Simulation summary

breaking of the Si-O bond in a cluster model of SiO2, Si(OH)3-OSiH3, on reaction with OH⁻ in the aqueous phase, 4 additional explicit water molecules, 1 M etchant, associative mechanism by ωB97M-V/SMD//B3LYP-D4 (remark: this method missed its lab check) -> gas-phase electronic energy component of the Gibbs free energy of activation at 25 °C 31.0 kJ/mol, implicit-solvent correction to the activation free energy at 25 °C 21.1 kJ/mol, ΔZPE term of the free-energy barrier ΔG‡ at 25 °C 2.0 kJ/mol, ΔH_therm contribution to ΔG‡(25 °C) -4.6 kJ/mol, ΔG‡ − ΔH‡ at 25 °C (entropic term, −TΔS‡) 11.7 kJ/mol
wet-etch step in which NH3 in water breaks the Al-O bond of the Al2O3 cluster model Al(OH)2(H2O)-OAl(OH)2(H2O), pathway with the entering group first bound to the metal, at 1 M etchant with 3 more explicit waters by ωB97M-V/SMD//B3LYP-D4 (remark: this method missed its lab check; the metal has fewer neighbors than in many solids, so may react far more easily than its film; the metal may hold too few waters; ωB97M-V's barriers on metals are below measured ones; forms with a further bridge, which can be much lower, were left out) -> gas-phase electronic energy component of the Gibbs free energy of activation at 25 °C 70.5 kJ/mol, implicit-solvent correction to the activation free energy at 25 °C -23.1 kJ/mol, ΔZPE term of the free-energy barrier ΔG‡ at 25 °C -0.3 kJ/mol, ΔH_therm contribution to ΔG‡(25 °C) -2.9 kJ/mol, ΔG‡ − ΔH‡ at 25 °C (entropic term, −TΔS‡) 5.7 kJ/mol
Si–O bond cleavage in Si(OH)F2-OSiH3 (SiO2 cluster model) by two HF molecules in aqueous solution, 3 more waters included explicitly, 1 mol dm⁻³ etchant with its components already associated, proceeds associatively by ωB97M-V/SMD//B3LYP-D4 (remark: this method missed its lab check) -> gas-phase electronic energy component of the Gibbs free energy of activation at 25 °C 11.5 kJ/mol, implicit-solvent correction to the activation free energy at 25 °C -38.4 kJ/mol, ΔZPE term of the free-energy barrier ΔG‡ at 25 °C 8.8 kJ/mol, ΔH_therm contribution to ΔG‡(25 °C) -1.2 kJ/mol, ΔG‡ − ΔH‡ at 25 °C (entropic term, −TΔS‡) 55.6 kJ/mol
aqueous cleavage of the Si-O bond of Si(OH)2-O in the ring Si(OH)2O(SiH2O)3 (a cluster model of SiO2) by OH⁻, 3 additional explicit water molecules, 1 M etchant, associative mechanism by ωB97M-V/SMD//B3LYP-D4 (remark: this method missed its lab check) -> gas-phase electronic energy component of the Gibbs free energy of activation at 25 °C 38.7 kJ/mol, implicit-solvent correction to the activation free energy at 25 °C 19.2 kJ/mol, ΔZPE term of the free-energy barrier ΔG‡ at 25 °C 0.0 kJ/mol, ΔH_therm contribution to ΔG‡(25 °C) -5.2 kJ/mol, ΔG‡ − ΔH‡ at 25 °C (entropic term, −TΔS‡) 12.6 kJ/mol
Ge–Ge bond oxidation in GeH2(GeH3)-GeH3 (a germanium cluster model) by HOCl in aqueous solution, extra explicit H2O: 3, etchant: 1 mol/L, mechanism: one-step oxidation by ωB97M-V/SMD//B3LYP-D4 (remark: this method missed its lab check; B3LYP-D4 and ωB97M-V disagree, so the saddle may be misplaced; ωB97M-V's barriers for Ge and SiGe are far above those from measured etch rates) -> gas-phase electronic energy component of the Gibbs free energy of activation at 25 °C 116.3 kJ/mol, implicit-solvent correction to the activation free energy at 25 °C -20.2 kJ/mol, ΔZPE term of the free-energy barrier ΔG‡ at 25 °C 0.6 kJ/mol, ΔH_therm contribution to ΔG‡(25 °C) 4.2 kJ/mol, ΔG‡ − ΔH‡ at 25 °C (entropic term, −TΔS‡) 44.7 kJ/mol
wet-etch step in which HF in water breaks the Si-O bond of the SiO2 cluster model Si(OSiH3)F2-OSiH3, 6 additional explicit water molecules, 1 M etchant, associative mechanism by ωB97M-V/SMD//B3LYP-D4 (remark: this method missed its lab check) -> gas-phase electronic energy component of the Gibbs free energy of activation at 25 °C 29.2 kJ/mol, implicit-solvent correction to the activation free energy at 25 °C -70.7 kJ/mol, ΔZPE term of the free-energy barrier ΔG‡ at 25 °C 13.6 kJ/mol, ΔH_therm contribution to ΔG‡(25 °C) -7.1 kJ/mol, ΔG‡ − ΔH‡ at 25 °C (entropic term, −TΔS‡) 76.0 kJ/mol
wet-etch step in which HF in water breaks the Ge-Sn bond of the GeSn cluster model GeF3-SnH3, 3 additional explicit water molecules, 1 M etchant, associative mechanism by ωB97M-V/SMD//B3LYP-D4 (remark: this method missed its lab check) -> gas-phase electronic energy component of the Gibbs free energy of activation at 25 °C 144.7 kJ/mol, implicit-solvent correction to the activation free energy at 25 °C -16.1 kJ/mol, ΔZPE term of the free-energy barrier ΔG‡ at 25 °C 3.7 kJ/mol, ΔH_therm contribution to ΔG‡(25 °C) -3.2 kJ/mol, ΔG‡ − ΔH‡ at 25 °C (entropic term, −TΔS‡) 58.5 kJ/mol
reaction of the silicon oxynitride model cluster Si(NHSiH3)2(OH)-OSiH3 with aqueous HF2⁻ to break the Si–O bond, 3 additional explicit water molecules, 1 M etchant, associative mechanism by ωB97M-V/SMD//B3LYP-D4 (remark: this method missed its lab check) -> gas-phase electronic energy component of the Gibbs free energy of activation at 25 °C -110.7 kJ/mol, implicit-solvent correction to the activation free energy at 25 °C 78.9 kJ/mol, ΔZPE term of the free-energy barrier ΔG‡ at 25 °C 14.1 kJ/mol, ΔH_therm contribution to ΔG‡(25 °C) -4.9 kJ/mol, ΔG‡ − ΔH‡ at 25 °C (entropic term, −TΔS‡) 68.2 kJ/mol
the aqueous cleavage of the Si-C bond of Si(OH)3-CH2NH2 (a cluster model of a low-k film, as made or after a plasma) by F⁻, 3 further explicit waters, etchant at 1 mol/L, associative path by ωB97M-V/SMD//B3LYP-D4 (remark: this method missed its lab check) -> gas-phase electronic energy component of the Gibbs free energy of activation at 25 °C 7.9 kJ/mol, implicit-solvent correction to the activation free energy at 25 °C 34.4 kJ/mol, ΔZPE term of the free-energy barrier ΔG‡ at 25 °C 14.0 kJ/mol, ΔH_therm contribution to ΔG‡(25 °C) -3.6 kJ/mol, ΔG‡ − ΔH‡ at 25 °C (entropic term, −TΔS‡) 59.4 kJ/mol
reaction of H2O2 with Ti(OH)2F–OTi(OH)3 (model compound for TiO2) in water that cleaves the Ti–O linkage but not the reagent's O–O bond, pathway with the entering group first bound to the metal, at 1 M etchant with 3 more explicit waters by ωB97M-V/SMD//B3LYP-D4 (remark: this method missed its lab check; the metal has fewer neighbors than in many solids, so may react far more easily than its film; the metal may hold too few waters; ωB97M-V's barriers on metals are below measured ones; forms with a further bridge, which can be much lower, were left out) -> gas-phase electronic energy component of the Gibbs free energy of activation at 25 °C 81.5 kJ/mol, implicit-solvent correction to the activation free energy at 25 °C -34.2 kJ/mol, ΔZPE term of the free-energy barrier ΔG‡ at 25 °C -7.7 kJ/mol, ΔH_therm contribution to ΔG‡(25 °C) -2.7 kJ/mol, ΔG‡ − ΔH‡ at 25 °C (entropic term, −TΔS‡) 5.0 kJ/mol
rupture of the Si–Br bond of the post-halogen-etch silicon model cluster Si(SiH3)3–Br by NH3(aq), 3 additional explicit water molecules, 1 M etchant, associative mechanism by ωB97M-V/SMD//B3LYP-D4 (remark: this method missed its lab check) -> gas-phase electronic energy component of the Gibbs free energy of activation at 25 °C -21.8 kJ/mol, implicit-solvent correction to the activation free energy at 25 °C 3.6 kJ/mol, ΔZPE term of the free-energy barrier ΔG‡ at 25 °C 6.8 kJ/mol, ΔH_therm contribution to ΔG‡(25 °C) 1.9 kJ/mol, ΔG‡ − ΔH‡ at 25 °C (entropic term, −TΔS‡) 50.0 kJ/mol
the aqueous oxidation of the Ge-Ge bond of GeHF2-GeH3 (a cluster model of germanium) by peracetic acid, 3 further explicit waters, etchant at 1 mol/L, multistep oxidation by ωB97M-V/SMD//B3LYP-D4 (remark: this method missed its lab check; ωB97M-V's barriers for Ge and SiGe are far above those from measured etch rates) -> gas-phase electronic energy component of the Gibbs free energy of activation at 25 °C 56.1 kJ/mol, implicit-solvent correction to the activation free energy at 25 °C -0.1 kJ/mol, ΔZPE term of the free-energy barrier ΔG‡ at 25 °C 3.2 kJ/mol, ΔH_therm contribution to ΔG‡(25 °C) -0.9 kJ/mol, ΔG‡ − ΔH‡ at 25 °C (entropic term, −TΔS‡) 57.3 kJ/mol